With LAK on r2SCAN geometries, we obtain for a Zn atom (with a share of the trapped electrons; neighbours O at 1.89, 1.98 and 2.00 Å; nearest metal In at 2.68 Å; 2.27 Å from the defect) at an O vacancy holding one H (charge -1; as H on metal; the missing O was bonded to 1 In, 1 Ga and 2 Zn; nearest metals Ga at 2.0 Å, In at 2.1 Å, Zn at 2.3 Å, Zn at 2.4 Å and In at 3.6 Å) in amorphous-phase InGaZnO₄ (remark: such values missed their lab check; a learned potential made the glass; it may ionize in a larger cell; metals trap two of the electrons, and in HSE06 such forms are almost never as stable as charge +1) a ⁶⁷Zn quadrupole coupling constant (C_Q) of -24.8 MHz and an asymmetry parameter η of the electric field gradient tensor of 0.34. With r²SCAN, we obtain for Zr on Hf's site next to interstitial H in monoclinic HfO2 in P21/c (net spin 1 μB at charge 0 and 0 μB at charge -1, in a metastable form at charge -1) (remark: one charge is never the lowest (negative U); one charge would lose its carrier to a band; such barriers missed their lab check, and real ones can be far lower) a height of the crossing point above the initial-state minimum in the configuration coordinate diagram, electron capture at q = 0 of 0.18 eV. Calculations on MoO2Cl2 adsorbed on a full inhibitor layer of acetic acid (bound by AcOH + OH* → C2H3O2* + H2O; 0.7 per nm²) on SiOCH, modeled as methylated amorphous SiO₂ with 2.8 Si-CH₃ and 1.4 OH per nm² (1.45 nm² surface unit cell, gas-phase pressure of 10 Pa) with transition-state theory on optB88-vdW//r2SCAN+rVV10 (remark: not checked against measurements; one patch of a glass that a learned potential made; the slab may have a lower form; with estimated vibrations) yield a base-10 logarithm of the equilibrium fractional coverage of the intact adsorbate at 400 °C, without reactions of -8.7. With r²SCAN, we obtain for an H atom (of a hydroxyl; nearest O at 0.970 and 2.25 Å; its O has Ga at 1.94 Å (which has 4 O), In at 2.15 Å (5 O)) at interstitial H (charge -1; as a hydroxyl; nearest metals Ga at 2.4 Å, In at 2.6 Å, Ga at 2.9 Å, Ga at 3.0 Å and Ga at 3.1 Å) in amorphous In-Ga mixed oxide with a molar In-to-Ga ratio of 1:1 (remark: such values missed their lab check, which had only other elements; a learned potential made the glass; metals trap two of the electrons, and in HSE06 such forms are almost never as stable as charge +1; includes a lasting rearrangement of the glass) a C_Q (e²qQ/h) of ²H of 0.285 MHz and an asymmetry parameter η of the electric field gradient tensor of 0.04. With harmonic transition-state theory on r2SCAN+rVV10//rev-vdW-DF2, we obtain for the reaction Rh(C2H4)2(Cp)* → Rh(C2H4)(Cp)* + C2H4* on Rh(111) (remark: the same calculation in rev-vdW-DF2 missed its lab check on barriers; a lower path, on which other bonds change too, may exist; the slab's lower magnetic state isn't used) a log10 k_fwd (s⁻¹) at 200 °C of -3.0, a log10 k_fwd (s⁻¹) at 300 °C of -0.2, a log10 k_fwd (s⁻¹) at 400 °C of 1.8, a base-10 logarithm of the per-site reverse rate constant in s⁻¹ at 300 °C and unit coverages of -16.8 and a log10 of the reactive sticking probability at 300 °C of -2.2. Calculations on interstitial Mo in amorphous SiO₂ (E_F at midgap) with HSE06 on r2SCAN geometries (remark: not checked against measurements; a learned potential made the glass) yield a most stable charge state of 1 e. With LAK on r2SCAN geometries, we obtain for an O atom (bonded to 2 In, 1 Ga and 1 Zn; to 2 In and 1 Ga without the defect; 2.70 Å from the defect) at an O vacancy holding two H (charge 0; as two H on metals; the missing O was bonded to 1 In and 3 Zn; nearest metals Zn at 1.8 Å, In at 2.1 Å, Zn at 2.1 Å, Zn at 2.6 Å and Zn at 3.5 Å) in amorphous phase of In-Ga-Zn-O with 1:1:2 cation stoichiometry (remark: such values missed their lab check; a learned potential made the glass) a ¹⁷O quadrupolar coupling constant C_Q of 4.53 MHz. With scalar-relativistic MP2, we obtain for a pair of neutral O and Zr atoms in vacuum (head-on approach along the lowest potential curve found, at the stated c.m. energy) (remark: not checked against measurements; less sure, as one determinant describes the pair poorly) a r_min at 300 eV of 0.644 Å. Calculations on an O atom (bonded to 2 In and 1 Ga; 2.96 Å from the defect) at interstitial H (charge -1; as H on metal; nearest metals In at 1.8 Å, In at 1.8 Å, In at 3.2 Å, In at 3.3 Å and In at 3.5 Å) in amorphous In-Ga-Zn oxide (In:Ga:Zn = 10:1:1) with LAK on r2SCAN geometries (remark: such values missed their lab check; a learned potential made the glass; usually not the lowest form at this charge; includes a lasting rearrangement of the glass) yield a ¹⁷O quadrupolar coupling constant C_Q of 3.87 MHz. Calculations on the band of the antisymmetric N-H stretch of weakly hydrogen-bonded NH2 bonded to Si (4 modes per cell) at the reacting site before the step N-H* + Hf(MeCp)2Me(OMe) → N-Hf(MeCp)2(OMe)* + CH4 on β-Si₃N₄(0001) functionalized with NH₂ at 6.0/nm² and NH at 6.0/nm² (lateral cell size 1.5 nm²) with GGA-PBEsol (remark: not checked against measurements; rough, from few k-points) yield a sum of the two in-plane components of the infrared intensity per cell of 140 km/mol. Calculations on the point defect Zn_{Cd} in wurtzite cadmium(II) selenide in P6₃mc (using elemental reference phases for the atomic chemical potentials) with rev-vdW-DF2 with HSE06 band edges (remark: not checked against measurements) yield a formation energy (E_F = E_g/2) of -0.24 eV and a most stable charge state with the Fermi level at midgap of 0.00 e. With r2SCAN+rVV10, we obtain for a C atom (bonded to O and 2 C) of intact adsorbed hexafluoroacetylacetone (enol) on O-precovered Ru(0001) (0.25 ML, hcp sites, 2×2) (surface coverage 0.99 nm⁻²) a bonded C–O distance of 1.32 Å, a smallest bond length d(C–C) of 1.36 Å, a maximum C–C bond length of 1.52 Å and a height z (z = 0 at the top heavy atom of the adsorbate-free surface) of 2.1 Å. Calculations on Hf(OtBu)4 adsorbed on TiN(111), with a full layer of O in the places of the next N (intact molecule, surface coverage 0.68 nm^-2) with rev-vdW-DF2 (remark: not checked against measurements; an idealized termination; a bond of the surface opens) yield a ΔE_ads (negative means binding) of -1.21 eV. With r2SCAN+rVV10, we obtain for the band of the Al-O stretch of OH bonded to two Al (2 modes per cell) at the reacting site before the step O-H* + O-MoF5* → (O)2MoF4* + HF (earlier: MoF6 binds at O-H and loses F as HF) on hydroxylated α-Al2O3(0001), with 15.3 bridging OH per nm² (1.4 nm² cell) an average length of the stretching bonds of 1.801 Å and an axial component of the bond's Cartesian interatomic force constant of 12.0 eV/Å². With r2SCAN-D4//ωB97X-D3(BJ), we obtain for gas-phase Sb(OH)⁺ production via e⁻ + Sb(OH)₂ → Sb(OH)⁺ + OH + 2e⁻ (remark: not checked against measurements) a thermochemical threshold at 0 K of 11.40 eV. Calculations on randomly distributed substitutional Fe on Si sites in iron disilicide (FeSi₂) in P4/mmm (defect site fraction 6.2/100 overall, 9% on Si sites, spin-polarized with FM initial guess) with LDA on PBEsol geometries yield an electronic density of states at the Fermi energy, N(E_F) of 0.45 states/(eV atom). Calculations on the reaction Cu(hfac)2* → Cu(hfac)* + hfac* on Al-terminated θ-CuAl2(001) precovered with 3.8 CH3 per nm² (1.83 nm² cell, hfac: hexafluoroacetylacetonate) with rev-vdW-DF2 (remark: this method missed its lab check on clean surfaces' barriers; the surface itself rearranges; it may split as it lands; the saddle has no imaginary mode on a rigid slab; the search may have missed a lower arrangement of the layer) yield a forward barrier E_a,fwd, referenced to the adsorbed reactant of 0.13 eV. With RPBE+D4, we obtain for S substituting for Si at the coincidence interface of B20 CoSi(001) with two sheets of graphene (one solute atom per 0.77 nm², matched at 4:15 surface cells, rotated by 15°, graphene strained by 0.8% and -3%) (remark: the same calculation in r2SCAN missed its lab check; an idealized interface, with no sites tried inside the graphene; the interface was relaxed in a higher electronic state; the host has moments that may be an artifact) a Rice-Wang change in work of separation per solute atom, solute on the CoSi fracture surface (negative if embrittling) of -0.06 eV. Calculations on a substrate-free brookite-type TiO₂ film ((010) orientation, 8 cation layers) (indices in the a, b, c = 9.2, 5.4, 5.1 Å setting, adsorbate-free) with LDA on r2SCAN+rVV10 geometries (remark: not checked against measurements) yield a surface energy (mean of both faces) of 1.20 J m-2 and an unsigned vacuum potential jump ΔV_vac between opposite faces of 0.01 eV. With r2SCAN+rVV10, we obtain for bis(ethylbenzene)molybdenum adsorbed on a full inhibitor layer of trimethoxy(propyl)silane (bound by Si(nPr)(OMe)3 → SiC5H13O2* + CH2O* + ½ H2; 2.0 per nm²), less one molecule per cell, on bare (110) face of tungsten (lateral cell area: 1.48 nm²) (remark: the reference layer relaxed to a lower form) a closest approach of the molecule's C to any surface W atom of 2.19 Å, a closest approach of the molecule's Mo to any surface W atom of 2.79 Å, a vertical distance of the precursor's Mo above the undisturbed layer's highest heavy atom of -2.7 Å and a sum of the Bader net atomic charges over the adsorbed molecule of -1.57 e. Calculations on an isolated slab with 6 metal-atom layers built from bulk P42/nmc Hf₀.₅Zr₀.₅O₂ in the (110) orientation (Miller indices referred to a 3.6 × 3.6 × 5.2 Å cell, alternating Hf and Zr planes, 2 NH₃ adsorbed per 26 Å² cell on each surface) with r2SCAN+rVV10 (remark: not checked against measurements; it may have no barrier to the lower form; sensitive to the arrangement of H; only metastable) yield an unsigned vacuum potential jump ΔV_vac between opposite faces of 0.00 eV and an ionization energy shift with respect to the bare film (referenced to the bulk band edge, average of both faces) of -2.60 eV. With rev-vdW-DF2, we obtain for adsorbed HCl on the Si-terminated (011) facet of PtSi (axes chosen so that b < a < c) (remark: this method missed its lab check) a binding energy to the surface (negative if bound) of -0.24 eV. Calculations on Mo substituting for Si at the asymmetric 60° grain boundary (-9 3 4)/(-5 -1 20) in C11b MoSi2 (lowest arrangement found, 6.63 antisite atoms per nm²) with GGA-PBEsol (remark: not checked against measurements; a lower structure may exist) yield an average segregation energy per antisite atom relative to a substitutional site in bulk MoSi₂ (negative if bound) of -3.27 eV. Calculations on the reaction Ni(dmap)2* → Ni(CH3N(CH3)CHCH(CH3)O)(dmap)* + H* on Ni/Si-terminated NiSi(111) precovered with 2.6 Si per nm² (1.54 nm² cell, dmap: 1-dimethylamino-2-propoxide) with rev-vdW-DF2 (remark: this method missed its lab check on clean surfaces' barriers) yield a forward barrier E_a,fwd, referenced to the adsorbed reactant of 2.17 eV and an apparent activation barrier, referenced to the gas-phase reactant of 0.33 eV. With HSE, we obtain for the point defect Gaᵢ in β-gallia (energetically preferred configuration in each charge state) (remark: it may have changed its form; not checked against measurements) a strain-induced shift in formation energy under -2% in-plane biaxial strain on (001), q = +1, E_F = E_VBM of 565 meV. With r²SCAN, we obtain for interstitial H in cubic Sc2O3 in Ia-3 (in its lowest form at each charge) (remark: not checked against measurements) a lowest eigenvalue of the elastic dipole tensor in charge state -1, with the Fermi level at the VBM (positive for lattice expansion) of 2.5 eV, an intermediate principal value of the elastic dipole tensor (positive = expansive) for charge state -1, Fermi level at the VBM of 4.9 eV and a highest elastic dipole principal value for the defect with charge -1, Fermi level at the top of the valence band (expansion positive) of 4.9 eV. With RPBE//rev-vdW-DF2, we obtain for the surface reaction TaCl₅* + AlCl₂* ⟶ TaCl₄* + AlCl₃* on the Al-terminated Al₃Ta(110) slab a barrier height from the separately adsorbed reactants of 0.20 eV. With HISS, we obtain for the point defect Hg_{C} in carbon (C) in Fd3̄m (total spin moment of 2 μB in the 0 charge state and 1 μB in the -1 charge state) (remark: the spin is unsure; such values missed their lab check) an E_em^vert (e⁻ capture, initial q = 0) of 2.78 eV, a vertical excitation energy from the defect level to the CBM, initial charge state -1 of 3.09 eV, a vertical emission energy for radiative hole capture at charge state -1 of 2.93 eV and a vertical optical transition energy for hole ionization at q = 0 of 3.24 eV. With PBE0-D3(BJ)/SMD//B3LYP-D4, we obtain for HF₂⁻-induced splitting of Ge(GeH₃)(SiH₃)(OH)-SiH₃ (SiGe model cluster) at its Ge–Si bond under aqueous conditions (3 extra explicit H2O, [etchant] = 1 M, direct route, no adduct) (remark: this method missed its lab check; the change with temperature is unreliable; rough, as its top isn't a saddle; ωB97M-V's barriers for Ge and SiGe are far above those from measured etch rates) a log10 of the Eyring rate constant per bond (s⁻¹) at 80 °C and 1 M etchant of -10.8. Calculations on aluminum on the zinc site with added hydrogen near the interface of a-Al₂O₃ on a-InGaZn₄O₇ (z = 0.1 Å into amorphous InGaZn₄O₇, with z = 0 at interface 1) with TASK (remark: one site in one model; one charge is only metastable; the glass itself may hold the carrier; the passivant doesn't stay bonded at the defect; its depth differs with its charge; the same calculation in HSE06 missed its lab check) yield a +2/0 CTL referenced to the VBM of amorphous InGaZn₄O₇ of 2.47 eV. Calculations on InGaZnO4 (R3m) with Nb on 11.1% of the In sites (1.4×10²¹ cm⁻³) (crystal with Ga and Zn in separate layers, periodic array of neutral dopants, at the undoped r2SCAN lattice, a competing form, site symmetry m) with r²SCAN (remark: not checked against measurements) yield an energy relative to the preferred form with site symmetry m of 0.09 eV, an avg. NN bond length at the Nb atom of 2.168 Å, a d_min(Nb–NN) of 2.056 Å, a d_max(Nb–NN) of 2.502 Å, a deviation of the niobium position from the ideal site of 0.28 Å and a total spin moment per impurity of 1.02 μB. Calculations on the gas-phase dissociation IrFCl3 → IrFCl2 + Cl with PBE0-D3(BJ)//ωB97X-D3(BJ) (remark: not checked against measurements) yield a BDE at 0 K of 2.52 eV.